DFT results

OsThSi(101) [Pnma]; PET-MAD, on structures that it relaxed and DFT didn't (remark: on (101), nearest to Os and Si); N2 dissociation final-state energy E_FS (adjacent fragments, ML potential energies and geometries): -2.06 eV
InLiSiO4 [Pnma]; r2SCAN+rVV10; hole effective mass in the heaviest direction: 29.79 m_e; separation ΔE between the top valence band and the next lower band at the hole band edge: 0.00 eV; smallest vertical gap to the next band up among states near the conduction band edge: 1.50 eV; minimum splitting between the top two valence bands near the VBM: 0.00 eV; energy separation between the CBM and the opposite-spin conduction band edge: 0.00 eV; energy separation between the VBM and the opposite-spin valence band edge: 0.00 eV
TlSn2F5 [P21/m]; optB86b-vdW; cell volume per atom: 19.4 A^3/atom
LiGe2N3 [Cmc2_1]; DD-RSH-CAM with spin-orbit coupling; calculated bandgap difference (lowest direct − fundamental, DD-RSH-CAM): 0.00 eV
WS2 with Nb impurities at 10^20.5 cm⁻³, grown at 1100 °C under conditions corresponding to 0.85 on a scale from anion-poor (0) to anion-rich (1); our DFT code (r2SCAN) (remark: an upper limit); log₁₀(compensating charge density/cm⁻³): 12
Cs2SiSe3 [C2/m]; hybrid DFT (HSE06); calculated lowest direct bandgap: 3.23 eV
matlockite-type samarium oxychloride; DFT (r2SCAN); E_form: -3.42 eV atom⁻¹ [experimental value: formation enthalpy = -992 kJ/mol, or -3.43 eV/atom (298 K)]
TiN/HfO2(1.8 nm)/SiO2(0.74 nm) MOS structure whose oxygen plane contains 1 N; DFT (PBEsol); work of separation per unit area: 5.54 J/m^2
BaPt2As2 [P4/nmm], (103) surface; DFT (r2SCAN); specific surface energy: 0.58 J/m^2
TlGaF6 [Pmmm]; optB86b-vdW; E_form: -2.21 eV atom⁻¹
TlSn2As2 [R-3m], (0001) surface, another cut; r2SCAN+rVV10; electron work function: 4.71 eV
Hf2GaN3 [R-3m]; DFT (r2SCAN); E_form: -1.36 eV atom⁻¹
CuI with Li impurities at 10^18.5 cm⁻³, grown at 291 °C under conditions corresponding to 1 on a scale from anion-poor (0) to anion-rich (1); VASP (PBEsol with hybrid band edges); base-10 logarithm of the hole concentration per cm³: 19.31; acceptor ionization energy: 0.150 eV; log₁₀(compensating charge density/cm⁻³): 17.3; common logarithm of the solubility per cubic centimeter: 21.35; dopant supersaturation: -0.319 eV
Si: silicon with 1 B and 1 H added, and 3 Si removed, structure 3a16ed; DFT (r2SCAN); ΔE vs. initial structure: -1.85 eV
Mg2BaP2 [P-3m1]; r2SCAN+rVV10; cell volume per atom: 24.9 A^3/atom
HfO2: monoclinic HfO2 with 1 N and 1 O added, in charge state −1, structure a1f91e; our DFT code (PBEsol); ΔE vs. initial structure: -2.26 eV